r2SCAN+rVV10 run on silver zinc phosphate (space group I-4), Sn dopant on a P site, 1 in 5 finished: substitution energy = 5.9 eV
r2SCAN run on D019 MoCo3 (space group P63/mmc), Sb substituting for Mo, 1 in 6 finished: a = 5.078 angstrom, lattice constant c = 4.112 angstrom, mean dopant-site bond length (CN = 12) = 2.580 angstrom, change in cell volume per atom = 1.178 %
HSEsol run on MgHfPt14 (space group P4/mmm), neutral B interstitial, 32-atom cell finished: DOS within ~0.4 eV of E_F = 0.692 states/eV per atom
HSE06 run on HfTaAl4 (space group F-43m), Zr substituting for Hf, 1 in 4 finished: DOS within ~0.4 eV of E_F = 0.353 states/eV per atom
WC run on trigonal tellurium(0001) (space group P3121), 15.9 Å film finished: workfunction = 4.5 eV; vs experimental value: Te (P3121): work function 4.7 eV (contact potential)
SevenNet-l3i5 (machine-learned potential) run on CoMo6Ti (space group C2/m), neutral antisite Ti on the Mo sublattice (next to 2 Co, 10 Mo and 2 Ti), 24-atom cell, from the pure elements finished: defect formation energy = -0.8 eV
HSE06 run on InRh4Se8 (space group F-43m), I dopant on a Se site (3-fold site), 12.5% I finished: DOS within ~0.4 eV of E_F = 0.040 states/eV per atom
r2SCAN run on CsZn4P2As (space group P4/mmm), neutral P vacancy, 32-atom cell finished: mean outward NN displacement Δr around the defect = -0.176 angstrom, largest displacement magnitude among host-lattice atoms = 0.177 angstrom
r2SCAN run on hexagonal perovskite barium nickelate, Ta dopant on a Ni site, 1 in 6 finished: a = 5.705 angstrom, lattice constant c = 4.856 angstrom, mean dopant-site bond length (CN = 6) = 1.989 angstrom, change in cell volume per atom = 3.629 %
r2SCAN run on Al4B4NiOs (space group P4/m) finished: mass density = 6.597 g/cc, mean distance to the closest neighbouring atom = 2.066 angstrom, a = 5.590 angstrom, lattice constant c = 3.223 angstrom, mean bond length at the Ni site for 4-fold coordination = 2.252 angstrom, mean bond length at the Os site for 4-fold coordination = 2.284 angstrom
HSE06 run on perovskite LaNiO3 (space group R-3c), P dopant on a Ni site, 1 in 8 finished: DOS within ~0.4 eV of E_F = 0.001 states/eV per atom, net spin magnetization integrated over the cell = 9 μB, highest spin magnetic moment among all atomic sites = 1.642 μB
HSE06 run on ScIr2Ga4 (space group R-3m), Si substituting for Ga (10-fold site), 1 in 16 finished: substitution energy = -0.4 eV
PET-OMat-S (machine-learned potential) run on zirconium tritelluride (space group P21/m), Se dopant on a Te site (site 3 of 3), 1 in 24 (remark: doubtful: it includes the strain energy of another functional's geometry) finished: substitution energy = -0.2 eV
r2SCAN run on Al2In6P5Sb3 (space group Pm), neutral P vacancy defect (site 4 of 5), 32-atom cell, from the pure elements (remark: doubtful) finished: defect formation energy = 2.2 eV
r2SCAN+rVV10 run on Br3Ge2I3Sr (space group Cm) finished: mass density = 4.462 g/cc, mean distance to the closest neighbouring atom = 2.908 angstrom, a = 17.94 angstrom, unit cell dimension b = 4.287 angstrom, lattice constant c = 8.380 angstrom, β (conventional cell) = 99.77 deg
vdW-DF2 run on Cr2MoN4Nb (space group P3m1), neutral N self-interstitial, 32-atom cell (remark: doubtful) finished: DOS within ~0.4 eV of E_F = 0.487 states/eV per atom, near-E_F spin polarization = 0.98 %, net spin magnetization integrated over the cell = 0.332 μB, highest spin magnetic moment among all atomic sites = 1.589 μB